DFT results

* Ni(CH2CHCH2)Cp adsorbed on Ni-terminated δ-Ni2Si(100) (axes b < a < c) precovered with 3.8 Cl per nm², simulation cell of 1.05 nm² in the surface plane: RPBE//rev-vdW-DF2 (remark: the same calculation in rev-vdW-DF2 missed its lab check on clean surfaces) E$_{f}$ relative to CpNi(allyl)(g) 0.26 eV, adsorption energy difference from the bare surface (positive if weaker) 1.56 eV
* CH$_{2}$CH$_{2}$OH on the (111) surface of iridium precovered with 7.8 CO species per nm², simulation cell of 1.03 nm² in the surface plane: optB88-vdW//rev-vdW-DF2 (remark: the same calculation in rev-vdW-DF2 missed its lab check on clean surfaces; the layer rearranges into a higher form than its reference, and a lower one may exist) E$_{form}$ (ref. CH$_{4}$(g), H$_{2}$O(g), H$_{2}$(g)) 1.84 eV, adsorption energy difference from the bare surface (positive if weaker) 0.71 eV
* HfHNF on the Hf/N-terminated (100) surface of HfN: RPBE//rev-vdW-DF2 (remark: the same calculation in rev-vdW-DF2 missed its lab check) ΔE$_{form}$ (ref. Hf(s), HF(g), NH$_{3}$(g), H$_{2}$(g)) -2.62 eV
* O_i near the a-Al$_{2}$O$_{3}$/a-InGaZnO$_{4}$ interface, within amorphous Al$_{2}$O$_{3}$, 0.9 Å off interface 2, attached to 2 O in charge state q = +2, to 3 Al in charge state q = -2, electron chemical potential at the VBM of a-InGaZnO$_{4}$, O$_{2}$ molecules as reference: HISS (remark: one site in one model; not converged with the cell's size; not checked against measurements) formation energy of the defect with charge q = 0 0.86 eV
* H interstitial near the SiO$_{2}$/4H-SiC(11-20) interface, 6.8 Å into the 4H-SiC from interface 1, bonded to 1 C + 1 Si at charge +1, bonded to 4 Si at charge -1, Fermi level at the VBM of 4H-SiC, against H2 molecules: HSE06 (remark: one site in one model; not checked against measurements) formation energy of the defect with charge q = +1 0.59 eV, formation energy of the defect with charge q = 0 2.99 eV
* CH$_{3}$O adsorbed on F-precovered Mo(321) with 10.8 F atoms per nm², simulation cell of 1.11 nm² in the surface plane: RPBE//rev-vdW-DF2 (remark: the same calculation in rev-vdW-DF2 missed its lab check on clean surfaces) E$_{form}$ (ref. CH$_{4}$(g), H$_{2}$O(g), H$_{2}$(g)) 1.08 eV, adsorption energy difference from the bare surface (positive if weaker) 1.25 eV
* O_i near the a-Al$_{2}$O$_{3}$/a-In$_{3}$GaZn$_{2}$O$_{8}$ interface, 2.4 Å into the amorphous In3GaZn2O8 from interface 1, bonded to 2 Ga + 1 O at charge +2, bonded to 2 Ga + 1 Zn at charge -2, Fermi level at the VBM of amorphous In3GaZn2O8, against O2 molecules: HSE06 (remark: one site in one model; the defect moves or rebonds away from this site; not checked against measurements) formation energy of the defect with charge q = +1 0.15 eV, formation energy of the defect with charge q = 0 1.26 eV
* Ni(CH2CHCH2)Cp adsorbed on Al/Ni-terminated NiAl(110) precovered with 10.7 H per nm², simulation cell of 0.94 nm² in the surface plane: optB88-vdW//rev-vdW-DF2 (remark: the same calculation in rev-vdW-DF2 missed its lab check on clean surfaces) E$_{f}$ relative to CpNi(allyl)(g) -0.67 eV, adsorption energy difference from the bare surface (positive if weaker) 0.02 eV
* vacant Ga site near the interface of Al$_{2}$O$_{3}$ on a GaAs(001) substrate with Ga termination, 0.1 Å into the GaAs from interface 1, the upper cation-terminated (001) face of GaAs against Al2O3, at a site bonded to 2 As + 3 O, Fermi level at the VBM of GaAs, against α-Ga: HSE06 (remark: one site in one model; includes a wider rearrangement of the stack; not converged with the cell's size; a hybrid's energy for a metal is a doubtful reference; not checked against measurements) formation energy of the defect with charge q = 0 3.06 eV, formation energy of the defect with charge q = -2 3.95 eV, formation energy of the defect with charge q = -3 4.51 eV
* CCCHCHCC on the (100) surface of rhodium: optB88-vdW//rev-vdW-DF2 (remark: the same calculation in rev-vdW-DF2 missed its lab check) E$_{form}$ using CH$_{4}$ gas and H$_{2}$ gas as references 6.21 eV
* Al(CH3)2Cl2 adsorbed on Al-terminated Ni2Al3(10-11): rev-vdW-DF2 (remark: this method missed its lab check) ΔE$_{form}$ (ref. Al(s), CH$_{4}$(g), HCl(g), H$_{2}$(g)) -3.31 eV
* In substituting for Hf near the a-HfO$_{2}$/a-InGaZn$_{4}$O$_{7}$ interface, depth 2.0 Å in a-HfO$_{2}$ from interface 2, CN(O) = 8, E$_{F}$ at the a-InGaZn$_{4}$O$_{7}$ VBM, chemical potentials from tetragonal In and hcp Hf: HISS (remark: one site in one model; includes a wider rearrangement of the stack; not converged with the cell's size; a hybrid's energy for a metal is a doubtful reference; not checked against measurements) formation energy of the defect with charge q = 0 7.77 eV
* interstitial H near the Ge(001)/SiO$_{2}$ interface, distance 1.0 Å into a-SiO$_{2}$ from interface 2, bonding: 1 O (charge +1), 1 Ge (charge -1), E$_{F}$ = VBM of Ge, referenced to H$_{2}$ molecules: r²SCAN (remark: one site in one model; its rebonding leaves an atom further out short of a bond; its depth differs with its charge; not checked against measurements) formation energy of the defect with charge q = -1 1.13 eV
* an As vacancy near the interface of pseudomorphic Al0.25Ga0.75As on GaAs(001), 0.7 Å into the GaAs from interface 1, at a site bonded to 4 Ga, Fermi level at the VBM of GaAs, against grey As: r²SCAN (remark: one site in one model; not checked against measurements) formation energy of the defect with charge q = +3 3.85 eV, formation energy of the defect with charge q = +2 3.67 eV, formation energy of the defect with charge q = +1 3.27 eV, formation energy of the defect with charge q = 0 3.75 eV, formation energy of the defect with charge q = -1 4.16 eV
* SiH2I adsorbed on Ru/Si-terminated CsCl-type RuSi(110) precovered with 14.4 Si per nm², 0.97 nm² cell: r2SCAN+rVV10//rev-vdW-DF2 (remark: the same calculation in rev-vdW-DF2 missed its lab check on clean surfaces; the surface itself rearranges) E$_{form}$ (ref. SiH$_{4}$(g), HI(g), H$_{2}$(g)) -1.26 eV, adsorption energy difference from the bare surface (positive if weaker) 1.16 eV
* F on O's site in amorphous In-Ga-Zn oxide (In:Ga:Zn = 2:1:2), at an O site originally bonded to Ga at 1.90 Å, In at 2.04 Å, In at 2.11 Å, Fermi level at the conduction band minimum, against ½F2 and ½O2: DD-PBE0 (remark: a learned potential made the glass; not checked against measurements; one site in one model) formation energy at charge +1 -1.19 eV